Simulation summary

When the isolated neutral S–Ni diatomic system (lowest electronic state found, relative to the separated-atom limit) is calculated with scalar-relativistic CCSD(T) (remark: not checked against measurements), the interaction potential at an internuclear distance of 0.2 Å is 8532.5 eV, the interaction potential at an internuclear distance of 0.25 Å is 5340.8 eV, the interaction potential at an internuclear distance of 0.3 Å is 3489.2 eV, the interaction potential at an internuclear distance of 0.35 Å is 2346.9 eV, the interaction potential at an internuclear distance of 0.4 Å is 1623.2 eV and the interaction potential at an internuclear distance of 0.45 Å is 1161.1 eV. When the isolated neutral Se–Pb diatomic system (lowest electronic state found, relative to the separated-atom limit) is calculated with scalar-relativistic PBE0 (remark: not checked against measurements; lacks spin-orbit coupling, which matters here), the interaction potential at an internuclear distance of 1.8 Å is 3.407 eV, the interaction potential at an internuclear distance of 2 Å is -1.791 eV and the interaction potential at an internuclear distance of 2.2 Å is -3.818 eV. When an isolated pair of neutral Cr and La atoms (lowest electronic state found, relative to the separate atoms) is calculated with scalar-relativistic Hartree-Fock (remark: not checked against measurements), the interaction potential at an internuclear distance of 0.3 Å is 8398.5 eV, the interaction potential at an internuclear distance of 0.35 Å is 5677.6 eV, the interaction potential at an internuclear distance of 0.4 Å is 3995.0 eV, the interaction potential at an internuclear distance of 0.45 Å is 2858.7 eV, the interaction potential at an internuclear distance of 0.5 Å is 2045.0 eV and the interaction potential at an internuclear distance of 0.6 Å is 1102.5 eV. When an isolated pair of neutral Br and W atoms (lowest electronic state found, relative to the separate atoms) is calculated with scalar-relativistic Hartree-Fock (remark: not checked against measurements), the interaction potential at an internuclear distance of 0.35 Å is 8846.4 eV, the interaction potential at an internuclear distance of 0.4 Å is 6043.3 eV, the interaction potential at an internuclear distance of 0.45 Å is 4263.9 eV, the interaction potential at an internuclear distance of 0.5 Å is 3061.3 eV, the interaction potential at an internuclear distance of 0.6 Å is 1601.2 eV and the interaction potential at an internuclear distance of 0.7 Å is 894.8 eV. We ran scalar-relativistic PBE0 on the isolated neutral Be–Mn diatomic system (lowest electronic state found, relative to the separated-atom limit) (remark: not checked against measurements) and found that its interaction potential at an internuclear distance of 0.8 Å is 48.03 eV, its interaction potential at an internuclear distance of 0.9 Å is 28.83 eV, its interaction potential at an internuclear distance of 1 Å is 17.96 eV, its interaction potential at an internuclear distance of 1.1 Å is 11.69 eV, its interaction potential at an internuclear distance of 1.2 Å is 7.934 eV and its interaction potential at an internuclear distance of 1.3 Å is 5.550 eV. When an isolated pair of neutral Ta and W atoms (lowest electronic state found, relative to the separate atoms) is calculated with scalar-relativistic LDA (remark: not checked against measurements; lacks spin-orbit coupling, which matters here), the interaction potential at an internuclear distance of 1.1 Å is 149.0 eV, the interaction potential at an internuclear distance of 1.2 Å is 86.72 eV, the interaction potential at an internuclear distance of 1.3 Å is 48.87 eV, the interaction potential at an internuclear distance of 1.4 Å is 25.69 eV, the interaction potential at an internuclear distance of 1.5 Å is 11.63 eV and the interaction potential at an internuclear distance of 1.6 Å is 3.345 eV. We ran scalar-relativistic r2SCAN on the isolated neutral Cl–Kr diatomic system (lowest electronic state found, relative to the separated-atom limit) (remark: not checked against measurements) and found that its interaction potential at an internuclear distance of 1.8 Å is 6.166 eV, its interaction potential at an internuclear distance of 2 Å is 2.821 eV, its interaction potential at an internuclear distance of 2.2 Å is 1.170 eV, its interaction potential at an internuclear distance of 2.4 Å is 0.404 eV, its interaction potential at an internuclear distance of 2.6 Å is 0.078 eV and its interaction potential at an internuclear distance of 2.8 Å is -0.043 eV. We ran scalar-relativistic ωB97M-V on the isolated neutral B–Ti diatomic system (lowest electronic state found, relative to the separated-atom limit) (remark: not checked against measurements) and found that its interaction potential at an internuclear distance of 0.1 Å is 8163.0 eV, its interaction potential at an internuclear distance of 0.125 Å is 5740.7 eV, its interaction potential at an internuclear distance of 0.15 Å is 4245.4 eV, its interaction potential at an internuclear distance of 0.2 Å is 2524.0 eV, its interaction potential at an internuclear distance of 0.25 Å is 1593.7 eV and its interaction potential at an internuclear distance of 0.3 Å is 1052.3 eV. When the isolated neutral F–Ta diatomic system (lowest electronic state found, relative to the separated-atom limit) is calculated with scalar-relativistic Hartree-Fock (remark: not checked against measurements; lacks spin-orbit coupling, which matters here), the interaction potential at an internuclear distance of 0.8 Å is 164.8 eV, the interaction potential at an internuclear distance of 0.9 Å is 96.11 eV, the interaction potential at an internuclear distance of 1 Å is 56.79 eV, the interaction potential at an internuclear distance of 1.1 Å is 32.98 eV, the interaction potential at an internuclear distance of 1.2 Å is 18.04 eV and the interaction potential at an internuclear distance of 1.3 Å is 8.563 eV. We ran scalar-relativistic PBE0 on an isolated pair of neutral Cr and Ir atoms (lowest electronic state found, relative to the separate atoms) (remark: not checked against measurements) and found that its interaction potential at an internuclear distance of 0.7 Å is 700.8 eV, its interaction potential at an internuclear distance of 0.8 Å is 395.1 eV and its interaction potential at an internuclear distance of 0.9 Å is 229.3 eV. When the isolated neutral He–Zr diatomic system (lowest electronic state found, relative to the separated-atom limit) is calculated with scalar-relativistic ωB97M-V (remark: not checked against measurements), the interaction potential at an internuclear distance of 0.7 Å is 75.35 eV, the interaction potential at an internuclear distance of 0.8 Å is 48.09 eV, the interaction potential at an internuclear distance of 0.9 Å is 31.54 eV, the interaction potential at an internuclear distance of 1 Å is 20.87 eV, the interaction potential at an internuclear distance of 1.1 Å is 13.75 eV and the interaction potential at an internuclear distance of 1.2 Å is 8.963 eV. We ran scalar-relativistic LDA on the isolated neutral N–Xe diatomic system (lowest electronic state found, relative to the separated-atom limit) (remark: not checked against measurements) and found that its interaction potential at an internuclear distance of 0.5 Å is 781.1 eV, its interaction potential at an internuclear distance of 0.6 Å is 446.1 eV, its interaction potential at an internuclear distance of 0.7 Å is 271.0 eV, its interaction potential at an internuclear distance of 0.8 Å is 172.8 eV, its interaction potential at an internuclear distance of 0.9 Å is 112.5 eV and its interaction potential at an internuclear distance of 1 Å is 71.30 eV. We ran scalar-relativistic r2SCAN on the isolated neutral Se–Cs diatomic system (lowest electronic state found, relative to the separated-atom limit) (remark: not checked against measurements) and found that its interaction potential at an internuclear distance of 2.2 Å is 0.280 eV, its interaction potential at an internuclear distance of 2.4 Å is -1.408 eV and its interaction potential at an internuclear distance of 2.6 Å is -2.227 eV. We ran scalar-relativistic MP2 on the isolated neutral Al–Zn diatomic system (lowest electronic state found, relative to the separated-atom limit) (remark: not checked against measurements) and found that its interaction potential at an internuclear distance of 0.2 Å is 7450.4 eV, its interaction potential at an internuclear distance of 0.25 Å is 4718.9 eV, its interaction potential at an internuclear distance of 0.3 Å is 3083.8 eV, its interaction potential at an internuclear distance of 0.35 Å is 2090.8 eV, its interaction potential at an internuclear distance of 0.4 Å is 1458.7 eV and its interaction potential at an internuclear distance of 0.45 Å is 1045.8 eV. We ran scalar-relativistic CCSD(T) on the isolated neutral P–Cd diatomic system (lowest electronic state found, relative to the separated-atom limit) (remark: not checked against measurements) and found that its interaction potential at an internuclear distance of 0.7 Å is 476.3 eV, its interaction potential at an internuclear distance of 0.8 Å is 290.8 eV, its interaction potential at an internuclear distance of 0.9 Å is 176.9 eV, its interaction potential at an internuclear distance of 1 Å is 110.1 eV, its interaction potential at an internuclear distance of 1.1 Å is 70.34 eV and its interaction potential at an internuclear distance of 1.2 Å is 46.07 eV. When an isolated pair of neutral Cr and Ni atoms (lowest electronic state found, relative to the separate atoms) is calculated with scalar-relativistic ωB97M-V (remark: not checked against measurements), the interaction potential at an internuclear distance of 0.25 Å is 7345.6 eV, the interaction potential at an internuclear distance of 0.3 Å is 4725.6 eV, the interaction potential at an internuclear distance of 0.35 Å is 3211.1 eV, the interaction potential at an internuclear distance of 0.4 Å is 2281.4 eV, the interaction potential at an internuclear distance of 0.45 Å is 1605.1 eV and the interaction potential at an internuclear distance of 0.5 Å is 1118.7 eV. We ran scalar-relativistic ωB97M-V on a homonuclear pair of neutral tungsten atoms in isolation (lowest electronic state found, relative to the separated-atom limit) (remark: not checked against measurements) and found that its interaction potential at an internuclear distance of 0.45 Å is 7238.3 eV, its interaction potential at an internuclear distance of 0.5 Å is 5084.2 eV, its interaction potential at an internuclear distance of 0.6 Å is 2569.9 eV, its interaction potential at an internuclear distance of 0.7 Å is 1381.3 eV, its interaction potential at an internuclear distance of 0.8 Å is 777.2 eV and its interaction potential at an internuclear distance of 0.9 Å is 448.2 eV. When the isolated neutral Kr–Re diatomic system (lowest electronic state found, relative to the separated-atom limit) is calculated with scalar-relativistic PBE0 (remark: not checked against measurements; lacks spin-orbit coupling, which matters here), the interaction potential at an internuclear distance of 1.8 Å is 9.062 eV, the interaction potential at an internuclear distance of 2 Å is 4.539 eV, the interaction potential at an internuclear distance of 2.2 Å is 2.355 eV, the interaction potential at an internuclear distance of 2.4 Å is 1.323 eV, the interaction potential at an internuclear distance of 2.6 Å is 0.787 eV and the interaction potential at an internuclear distance of 2.8 Å is 0.479 eV. We ran scalar-relativistic PBE0 on the isolated neutral K–Cu diatomic system (lowest electronic state found, relative to the separated-atom limit) (remark: not checked against measurements) and found that its interaction potential at an internuclear distance of 0.5 Å is 1047.8 eV, its interaction potential at an internuclear distance of 0.6 Å is 556.0 eV, its interaction potential at an internuclear distance of 0.7 Å is 306.4 eV, its interaction potential at an internuclear distance of 0.8 Å is 180.3 eV, its interaction potential at an internuclear distance of 0.9 Å is 112.0 eV and its interaction potential at an internuclear distance of 1 Å is 71.67 eV. When the isolated neutral I–Hf diatomic system (lowest electronic state found, relative to the separated-atom limit) is calculated with scalar-relativistic MP2 (remark: not checked against measurements; lacks spin-orbit coupling, which matters here; less sure, as one determinant describes the pair poorly), the interaction potential at an internuclear distance of 2 Å is 1.986 eV, the interaction potential at an internuclear distance of 2.2 Å is -1.599 eV and the interaction potential at an internuclear distance of 2.4 Å is -3.125 eV. We ran scalar-relativistic Hartree-Fock on an isolated pair of neutral Ga and Hg atoms (lowest electronic state found, relative to the separate atoms) (remark: not checked against measurements) and found that its interaction potential at an internuclear distance of 1.4 Å is 35.99 eV, its interaction potential at an internuclear distance of 1.5 Å is 23.85 eV, its interaction potential at an internuclear distance of 1.6 Å is 15.91 eV, its interaction potential at an internuclear distance of 1.8 Å is 7.202 eV, its interaction potential at an internuclear distance of 2 Å is 3.351 eV and its interaction potential at an internuclear distance of 2.2 Å is 1.604 eV. When the isolated neutral V–Kr diatomic system (lowest electronic state found, relative to the separated-atom limit) is calculated with scalar-relativistic r2SCAN (remark: not checked against measurements; r2SCAN's free V atom has a configuration that isn't the lowest in CCSD(T)), the interaction potential at an internuclear distance of 0.9 Å is 195.5 eV, the interaction potential at an internuclear distance of 1 Å is 126.3 eV, the interaction potential at an internuclear distance of 1.1 Å is 83.62 eV, the interaction potential at an internuclear distance of 1.2 Å is 56.35 eV, the interaction potential at an internuclear distance of 1.3 Å is 38.17 eV and the interaction potential at an internuclear distance of 1.4 Å is 25.99 eV. We ran scalar-relativistic CCSD(T) on the isolated neutral Hg–Tl diatomic system (lowest electronic state found, relative to the separated-atom limit) (remark: not checked against measurements; lacks spin-orbit coupling, which matters here) and found that its interaction potential at an internuclear distance of 1.2 Å is 174.9 eV, its interaction potential at an internuclear distance of 1.3 Å is 115.9 eV, its interaction potential at an internuclear distance of 1.4 Å is 76.52 eV, its interaction potential at an internuclear distance of 1.5 Å is 50.78 eV, its interaction potential at an internuclear distance of 1.6 Å is 33.34 eV and its interaction potential at an internuclear distance of 1.8 Å is 14.28 eV. We ran scalar-relativistic r2SCAN on the isolated neutral Re–Pt diatomic system (lowest electronic state found, relative to the separated-atom limit) (remark: not checked against measurements; lacks spin-orbit coupling, which matters here) and found that its interaction potential at an internuclear distance of 1.1 Å is 185.0 eV, its interaction potential at an internuclear distance of 1.2 Å is 113.0 eV, its interaction potential at an internuclear distance of 1.3 Å is 68.69 eV, its interaction potential at an internuclear distance of 1.4 Å is 40.95 eV, its interaction potential at an internuclear distance of 1.5 Å is 23.68 eV and its interaction potential at an internuclear distance of 1.6 Å is 12.97 eV.